Q: What does PBE+D3(BJ) give for InSb (P4/nmm, #129) (remark: doubtful)?
A: The density of states within about 0.2 eV of the Fermi level is 0.262 states/eV per atom and the mean Fermi velocity is 6.338 10⁵ m/s.

Task: estimate the DFT (PBE) result for NdRuO3 (Pm-3m, #221).
Answer: density of states within about 0.2 eV of the Fermi level 1.663 states/eV per atom, spin polarisation near the Fermi level 80.56 % and largest spin moment on one atom 3.159 μB

Task: estimate the r2SCAN+rVV10 result for WTiS3Se (P3m1) (at 6 GPa).
Answer: density of states within about 0.2 eV of the Fermi level 0.255 states/eV per atom

Task: estimate the WC result for Zr2TaC3 (I4/mmm, #139).
Answer: density of states within about 0.2 eV of the Fermi level 0.244 states/eV per atom